First-principles data

When gaseous Ru(CO)2(PMe3) (name: dicarbonyl(trimethylphosphine)ruthenium) is calculated with ωB97X-D3(BJ), the zero-point energy is 3.597 eV.

When the reaction O-H* + GeH4 → O-GeH3* + H2 on amorphous Al2O3 with 7.2 OH/nm² (1.11 nm² cell, gas at 10 Pa) is calculated with transition-state theory on HSE06-D3(BJ)//r2SCAN+rVV10 (remark: r2SCAN+rVV10 missed its lab check on sticking probabilities; a higher saddle may lie on the way; a lower path may exist; one patch of a glass that a learned potential made; other bonds change too; the slab has a lower form), the log10(k_rev/s⁻¹) at 250 °C is -4.8 and the decadic logarithm of the reaction probability per incident molecule at 250 °C is -15.5.

When C in place of one N atom 0.8 Å below the N-terminated ε-TaN(10-11) surface is calculated with rev-vdW-DF2, the C z-coordinate relative to the top atoms of the clean slab (positive towards vacuum) is -0.75 Å, the off-centre displacement of the carbon atom is 0.10 Å, the distance from the carbon atom to its nearest tantalum neighbor is 2.08 Å, the Bader net atomic charge Q(C) is -1.59 e and the maximum displacement of the host atoms is 0.07 Å.

When the gas-phase reaction Se(OtBu)2 + H2O → Se(OH)(OtBu) + tBuOH is calculated with PBE0-D3(BJ), the imaginary frequency of the transition state (absolute value) is 131 cm-1, the d_TS(O-H), breaking bond is 1.665 Å, the d_TS(Se-O), breaking bond is 2.223 Å, the length of the incipient O-H bond at the first-order saddle point is 0.991 Å and the length of the incipient Se-O bond at the first-order saddle point is 2.001 Å.